Simulation summary

rev-vdW-DF2 gives the reaction Mo(N(CH3)2)4* → Mo(CH3NCH2)(N(CH3)2)3* + H* on Mo(110) precovered with 9.1 CO per nm² (1.75 nm² cell) (remark: this method missed its lab check on clean surfaces' barriers; any barrier to entering the layer is left out) an energy of the activated complex relative to the reactant in the gas phase of -2.51 eV.